Calculated properties

Ta2WCo9, (0001) thin film, ~12 Å thick ({111} of the parent cubic lattice), outermost Co replaced by Ru; PBEsol; mean distance to the nearest neighbour: 2.508 Å; height between the outermost atoms: 10.48 Å; distance from a replaced site to the nearest atom of the rest of the film: 2.528 Å
Ca2PtAl3 (P63/mmc), V_Ca^0 center, 36 atoms per supercell; r2SCAN+SOC; density of states within about 0.4 eV of the Fermi level: 0.362 states/eV per atom
Y5AuSe4 (I4/m), (100) surface plane, film 13.6 angstroms in thickness; HSE06 (remark: doubtful: it includes the strain energy of another functional's geometry); surface energy: 0.97 J/m²
Pd6Cu2Ge (P-62m), (10-10) surface, 12.5 Å film; HSE06; calculated band gap: 0.00 eV
HfMnIrRh (F-43m), (110) surface plane, film 6.6 angstroms in thickness; r2SCAN; density of states within about 0.2 eV of the Fermi level: 0.585 states/eV per atom; largest spin moment on one atom: 4.045 μB
K2Li2SnTe4 (Fmm2), (110) surface plane, film 17.3 angstroms in thickness; LDA; electron affinity: 4.40 eV
L12 ZrRh3, Hf_Zr center, 1 in every 8 substituted; r2SCAN; lattice constant a: 3.928 Å; mean distance from the doped site to its 12 nearest neighbours: 2.769 Å; change in volume per atom: -0.131 %
HfZr3NbN5 (Imm2), (010) surface plane, film 4.5 angstroms in thickness; r2SCAN; work function: 2.65 eV
Ga3NP2 (I-4m2), (100) surface, 5.5 Å film; HSE06; electron affinity: 4.44 eV
In6AlAs6Sb (R3m); r2SCAN; lattice constant a: 4.319 Å; lattice constant c: 74.37 Å
In4Al3P6As (P1), As_P^0 center (site 3 of 6), 28-atom simulation cell, with respect to the elemental phases; PET-OMAD-S (machine-learned potential); formation energy: 0.18 eV
Ti2WSi2 (P4/mbm); PET-OMAD-S (machine-learned potential); elastic constant C44: 127.7 GPa; Poisson's ratio (Hill average): 0.234; longitudinal speed of sound in a polycrystal: 6.579 km/s; transverse speed of sound in a polycrystal: 3.876 km/s; elastic Debye temperature: 525.8 K